First-principles data

WSi₂ (tungsten disilicide) in I4/mmm, free-standing 0.78 nm thick (001) film, [110] transport at 300 K, 6 atomic layers, two Si-terminated surfaces with an as-cut outer Si–W interlayer distance of 1.29 Å; r²SCAN (remark: not checked against measurements); width-normalized ballistic conductance: 4.23 G₀/nm; area-specific ballistic conductance G_bal/A: 0.420 ×10¹⁵ S/m²; conductance per unit cross section relative to bulk in the ballistic limit: 3.20; σ/σ_bulk in the constant relaxation time approximation with τ = τ_bulk: 2.03
the reaction C2H5* → C2H4* + H* on Si-terminated NiSi2(111); harmonic transition-state theory on r2SCAN+rVV10//rev-vdW-DF2 (remark: the same calculation in rev-vdW-DF2 missed its lab check on barriers); log10 k_f(200 °C) in s⁻¹: -5.6; log10 k_f(300 °C) in s⁻¹: -2.3; log10 k_f(400 °C) in s⁻¹: 0.0; log10 k_b (s⁻¹ per site, unit coverages) at 300 °C: 2.2
freestanding ZrO₂ membrane with (112) faces and 8 cation layers, derived from the tetragonal P42/nmc polymorph, H₂O adsorbed on both surfaces at 5 per 37 Å² each, indexed to lattice parameters 3.6, 3.6 and 5.2 Å; PBEsol on r2SCAN+rVV10 geometries (remark: not checked against measurements; it may have no barrier to the lower form; some molecules are loosely bound and turn easily; sensitive to the arrangement of H; only metastable); magnitude of the vacuum-level step across the film: 0.01 eV
Al in Fm-3m, free-standing 1.27 nm diameter [111] nanowire, 55 atoms per repeat; PBEsol on rescaled r2SCAN geometries (remark: this method missed its lab check on elements' work functions); Φ: 4.17 eV
H-terminated Si(001)-(2×1) under +3.0% biaxial strain, reaction Sn (second layer) + Si (top layer) → Sn (top layer) + Si (second layer) (direct exchange between the top two layers; the two bonded atoms swap places directly, with no adatom or vacancy to help), periodic surface cell, 2.51 nm²; HSE06-D3(BJ)//r2SCAN+rVV10 (remark: not checked against measurements); activation energy: 3.14 eV; E_a,rev: 2.97 eV; overall barrier height, largest energy difference between any state and a later, higher one: 3.24 eV
amorphous Ta2O5 with 4.7 OH per nm², reaction O-H* + Ru(C6H6)(chd) → O-Ru(C6H6)(chd·H)* (Ru(C6H6)(chd) = (benzene)(1,3-cyclohexadiene)ruthenium), 1.27 nm² cell, gas at 10 Pa; transition-state theory on ωB97M-V//r2SCAN+rVV10 (remark: r2SCAN+rVV10 missed its lab check on sticking probabilities; a lower path may exist; one patch of a glass that a learned potential made; the path runs on past a lower product; the slab has a lower form); log10 of the back-reaction rate constant in s⁻¹ at 250 °C: 12.0
a single Co adatom on Si0.5Ge0.5(100)-(2×1), with one H on each dimer atom, including any reaction with the surface; PBEsol (remark: the same calculation in r2SCAN+rVV10 missed its lab check; an atom lies within the surface; it reacts with the surface, and a lower structure may well be missing); single-atom adsorption strength relative to the gas-phase atom (higher = more strongly bound): 4.41 eV
threefold-coordinated Si atom (O_3≡Si•) near the interface of SiO₂ on polar 4H-SiC faces, 4.6 Å into the amorphous SiO2 from interface 1, the Si face, (0001), of 4H-SiC against SiO2, total charge 0, reaction: Si• + NH3 → Si-NH2 + H; LC-ωPBE (remark: one path at one site in one model; the bonds that change differ from those named; not checked against measurements); E_a,rev: 0.80 eV
amorphous In-Zn oxide (In:Zn = 1:1), In atom (bonded to 5 O; 3.51 Å from the defect) at interstitial H (charge -1; as H on metal; nearest metals Zn at 1.7 Å, Zn at 1.8 Å, In at 2.2 Å, Zn at 3.3 Å and Zn at 3.3 Å); LAK on r2SCAN geometries (remark: such values missed their lab check, which had only other elements; a learned potential made the glass; usually not the lowest form at this charge; includes a lasting rearrangement of the glass); ¹¹⁵In NQCC (C_Q): 137 MHz
wurtzite Al0.67Sc0.33N with La on 16.7% of the cation sites, stress-free, one quasi-random Al24Sc16La8N48 cell; PBEsol; static dielectric constant perpendicular to c at fixed strain: 14.28; static k value along c at fixed strain: 17.82
SiH₃F on Si-terminated Mo₃Si(110); detailed balance with unit sticking on optB88-vdW//rev-vdW-DF2 (remark: the same calculation in rev-vdW-DF2 missed its lab check on binding energies); log10 of the desorption rate constant in s⁻¹ at 200 °C: 2.3; log10 of the desorption rate constant in s⁻¹ at 300 °C: 4.8; log10 of the desorption rate constant in s⁻¹ at 400 °C: 6.6
aqueous [GeCl₅(H₂O)]⁻ ion, octahedrally coordinated, singlet spin state; ωB97M-V/SMD//B3LYP-D4 with no outer waters; lowest Wiberg index of any germanium–chlorine bond: 0.65; largest Ge–Cl Wiberg bond order: 0.71; Wiberg bond index for Ge–O(aqua): 0.28
amorphous InGaZnO4 (cooled at 270 K/ps), In atom (bonded to 6 O; 2.03 Å from the defect) at an O vacancy (charge +2; the missing O was bonded to 3 In and 1 Ga; nearest metals In at 2.0 Å, In at 2.2 Å, Ga at 2.8 Å, In at 2.8 Å and In at 3.5 Å); r²SCAN (remark: such values missed their lab check, which had only other elements; a learned potential made the glass; the structure isn't a minimum in HSE06; includes a lasting rearrangement of the glass); ¹¹⁵In NQCC (C_Q): -138 MHz; quadrupole asymmetry parameter η: 0.63
bare Ru(0001) slab, Cl atom (bonded to Mo, and to 2 Ru of the surface; one of 2 alike) of intact adsorbed MoCl5, 0.99 nm⁻² coverage; PBEsol ΔSCF on r2SCAN+rVV10 geometries (remark: not checked against measurements); Cl 2p3/2 XPS chemical shift referenced to Cl bonded to H in the free HCl molecule after addition of the adsorbate-free surface's work function: -3.27 eV
amorphous In-Ga-Zn-O (In:Ga:Zn = 1:3:2), Ga atom (neighbours O at 1.80, 1.84, 1.85 and 1.88 Å; nearest metal In at 3.01 Å), defect-free, melt-quenched sample 5; LAK ΔSCF on r2SCAN geometries (remark: not checked against measurements; a learned potential made the glass); E_B(Ga 2p) − ⟨E_B(Ga 2p, defect-free film)⟩: 0.06 eV
SiCl₂F adsorbate on a Si/Ti-terminated (131) slab of C54-type TiSi₂ (bulk axes a < b < c); RPBE//rev-vdW-DF2 (remark: the same calculation in rev-vdW-DF2 missed its lab check; some starts fell apart, so it may be short-lived); formation energy referenced to gas-phase HF, SiH₄, HCl and H₂: -3.53 eV
amorphous In-Ga-Zn-O (In:Ga:Zn = 5:1:3), O atom (bonded to 3 In and 1 Zn at 2.01 to 2.25 Å), defect-free, melt-quenched sample 1; r2SCAN with semicore states (remark: such values missed their lab check; a learned potential made the glass; the sign means little, as η is near 1); ¹⁷O QCC (C_Q): 1.83 MHz
dissociation of CHI₃ into CHI₂ and I in the gas phase; r2SCAN-D4//ωB97X-D3(BJ) (remark: not checked against measurements); D_0: 1.69 eV
the reaction MoO2Br* → MoO2* + Br* on Mo(321); RPBE//rev-vdW-DF2; E_a from the adsorbed reactant: 0.10 eV
interstitial H in amorphous In-Ga-Zn oxide (In:Ga:Zn = 2:1:1), mean over sites; HISS (remark: a learned potential made the glass; not checked against measurements); position of the (+1/-1) defect level below the bottom of the conduction band (hydride centres only in the -1 state): -0.68 eV
(314̄0) 180° domain wall in wurtzite AlN, at +3% biaxial strain transverse to the polar axis, IDB* domain wall, kink-to-kink distance 3½ cells, step carried by the kinks already present; HSE06 on r2SCAN+rVV10 geometries (remark: not checked against measurements); domain wall energy per unit area: 236.7 mJ/m²; areal energy barrier for rigid domain-wall motion by one step: 105.0 mJ/m²
bare Cu(111), (cyclopentadienyl)tris(dimethylamido)hafnium adsorbed on a full inhibitor layer of pivalic acid (bound by tBuCOOH → C5H9O2* + ½ H2; 3.4 per nm²), less one molecule per cell,, 1.48 nm² cell; transition-state theory on optB88-vdW//r2SCAN+rVV10 (remark: not checked against measurements; the inhibitors move aside, over an unknown barrier; with estimated vibrations); k_B T² d ln k_des/dT for molecular desorption at 250 °C: 1.28 eV; log10 of the rate constant for non-dissociative desorption in s⁻¹ at 150 °C: 3.9; log10 of the rate constant for non-dissociative desorption in s⁻¹ at 250 °C: 6.8; log10 of the rate constant for non-dissociative desorption in s⁻¹ at 350 °C: 8.8
gaseous isocyanic acid (HNCO), C atom (bonded to O and N), isolated molecule; r2SCAN ΔSCF on r2SCAN+rVV10 geometries; C 1s binding energy (referenced to the vacuum level, calibrated to one measured line): 295.87 eV; C 1s binding energy shift relative to C bonded to 4 H in gas-phase CH₄: 5.02 eV; C 1s initial-state shift vs. C bound to 4 H in CH₄(g): 4.49 eV; C 1s core-level shift minus its initial-state part, relative to C bonded to 4 H in gas-phase CH₄: 0.53 eV
the aqueous cleavage of the Si-O bond of Si(OH)2F-OSiH3 (a cluster model of SiO2) by water (helped by NH4⁺), 3 further explicit waters, etchant at 1 mol/L, associative path; r2SCAN-D4/SMD//B3LYP-D4 (remark: this method missed its lab check; in ωB97M-V/SMD it lies below a neighboring minimum, so is no barrier from that side); Gibbs energy ΔG of transition state 2 (transfer of hydrogen) relative to the infinitely separated reactants at 25 °C: 38.4 kJ/mol; G_rel of the 3rd TS (H transfer, T = 25 °C, zero at separated reactants): 46.2 kJ/mol
isolated neutral S–Xe atom pair, lowest electronic state found, unrestricted calculation; scalar-relativistic LDA (remark: unlike r2SCAN's); net number of unpaired electrons at 2.6 Å: 0.00
porous OSG low-k dielectric (SiCOH) with Si:CH3 = 3:2 (represented by Si₂₇C₁₈O₄₅H₅₄), one CO2 molecule, deepest energy well in a single cell, centered 2.5 Å from the closest atom of the undisturbed matrix, with a closest contact of 2.78 Å between C and H; r2SCAN+rVV10 (remark: not checked against measurements; the glass is a bond-switching model); incorporation energy relative to the isolated gas species (negative if bound): -0.38 eV; zero-point correction to the dissolution energy: 0.02 eV
*Mo(HBr)N → *MoN + *HBr on β-Mo₂N(001) (Mo/N-terminated); rev-vdW-DF2 (remark: this method puts whole depositions too far uphill); surface reaction energy ΔE, each adsorbate in its own cell: 0.24 eV
Cd (cadmium) in P6₃/mmc, inclusion of four cubically stacked layers on (0001), both interfaces combined; PBEsol on r2SCAN geometries (remark: not checked against measurements); planar fault energy: 141 mJ/m²
an N vacancy near the interface of SiO2 on Si3N4, 4.6 Å into the amorphous Si3N4 from interface 1, at a site bonded to 3 Si; HSE06 (remark: one site in one model; this method missed its lab check; includes rebonding); energy of the vertical 0 → -1 charge transition level measured from the valence band edge of amorphous Si₃N₄: 4.29 eV; relaxation energy after the vertical transition from charge 0 to -1: 1.24 eV; energy of the vertical -1 → 0 charge transition level measured from the valence band edge of amorphous Si₃N₄: 2.10 eV; relaxation energy after the vertical transition from charge -1 to 0: 0.95 eV; ΔQ (0/-1): 10.1 amu^½ Å
bare Co(0001) versus amorphous SiO2 with 4.1 OH per nm², initial uptake of MoOF4 with no inhibitor, precursor at 10 Pa; transition-state theory on rev-vdW-DF2//r2SCAN+rVV10 (no better than guessing on published processes) (remark: this method missed its lab check on sticking probabilities; first steps on ideal surfaces, not a film's selectivity; one patch of a glass that a learned potential made; the limits are for a further step that takes 1 s or no time; the slab has a lower form; this approach missed its lab check on selectivity; uptake on Co(0001) may be too high); lower bound on the uptake rate on Co(0001) relative to that on SiO₂ at 250 °C, as log10: -2.6; lower bound on the uptake rate on Co(0001) relative to that on SiO₂ at 400 °C, as log10: -4.8; lower bound on the uptake rate on Co(0001) relative to that on SiO₂ at 550 °C, as log10: -6.2; upper limit of log10 of the uptake rate on Co(0001) over that on SiO₂ at 250 °C: 0.7; upper limit of log10 of the uptake rate on Co(0001) over that on SiO₂ at 400 °C: 1.5; upper limit of log10 of the uptake rate on Co(0001) over that on SiO₂ at 550 °C: 2.1
bare CoSi2(111), ending in a Si-Co-Si trilayer, O atom (in C4CoO4; bonded to C; O-C 1.18 Å) of reacted Co2(CO)8 (split into 2 × C4CoO4 (on Co and Si)), coverage 0.91 per nm²; RPBE ΔSCF on r2SCAN+rVV10 geometries (remark: not checked against measurements; other products may be lower); shift in oxygen 1s binding energy, referred to the vacuum level by adding the adsorbate-free surface's work function, from the average for nonequivalent C-bonded O atoms in Co₂(CO)₈ vapor: -3.53 eV
beta-silicon nitride in P6₃/m, gallium incorporated on the silicon sublattice, ground-state configuration in each charge state; DD-r2SCAN (remark: not checked against measurements); V_rel (q = 0): 6.8 Å3